Calculated properties

[DD-PBE0 on HSE06 geometries] monoclinic InGaZnO4 (indium gallium zinc oxide) [P2/m], vacancy-tin pair (VIn–SnIn), Ga and Zn ordered in rows, charge -1, spin 1/2, on the In site with 6 O at a mean 2.19 Å and the In site with 6 O at a mean 2.19 Å, about C1 symmetry, nucleus: In with 6 O at 2.09 to 2.26 Å, 2.23 Å from the atom with the most spin (remark: the isotropic part lacks core polarization): A_iso(¹¹⁵In) = -77.0 MHz, ¹¹⁵In anisotropic HF coupling A_aniso (A∥ = A_iso + 2A_aniso) = -2.13 MHz
[r²SCAN on HSE06 geometries] bixbyite indium sesquioxide, manganese-for-indium substitution (MnIn), charge 0, spin 2, on the In site with 6 O at a mean 2.19 Å, about C2 symmetry, nucleus: In with 6 O at 2.16 to 2.24 Å, 3.75 Å from the atom with the most spin, mean of 2 alike (remark: the isotropic part lacks core polarization): A_iso(¹¹⁵In) = 13.1 MHz, ¹¹⁵In anisotropic HF coupling A_aniso (A∥ = A_iso + 2A_aniso) = 0.55 MHz
[r²SCAN on HSE06 geometries] Si (elemental silicon), iron-indium pair (Fe_i–In_Si), charge +1, spin 2, about Cs symmetry, nucleus: In with 4 Si at 2.50 to 2.65 Å and 1 Fe at 2.77 Å, part of the defect, 2.77 Å from the atom with the most spin (remark: the isotropic part lacks core polarization; in a test radical the isotropic part was over 25% off the all-electron value): A_iso(¹¹⁵In) = -8.20 MHz, ¹¹⁵In anisotropic HF coupling A_aniso (A∥ = A_iso + 2A_aniso) = 15.3 MHz
[r²SCAN on HSE06 geometries] InP (indium(III) phosphide), indium vacancy (VIn), charge 0, spin 1/2, about Cs symmetry, nucleus: In with 4 P at 2.56 to 2.57 Å, 4.36 Å from the atom with the most spin, mean of 2 alike (remark: a lower, rearranged state exists; the state is in doubt; the isotropic part lacks core polarization; in a test radical the isotropic part was over 25% off the all-electron value): A_iso(¹¹⁵In) = 211 MHz, ¹¹⁵In anisotropic HF coupling A_aniso (A∥ = A_iso + 2A_aniso) = 7.43 MHz